DFT results

formula & space group & system & functional & remark & metastable (7+/6+) thermodynamic transition level above the valence band edge [eV] & metastable (6+/5+) thermodynamic transition level above the valence band edge [eV] \\
\hline
anatase TiO2 & I41/amd, #141 & complex formed by a nitrogen dopant on an oxygen site and a nitrogen dopant on an oxygen site & r2SCAN & N_O–N_O(+6) may not be converged; a level of N_O–N_O may be missing & -0.21 & 1.05 \\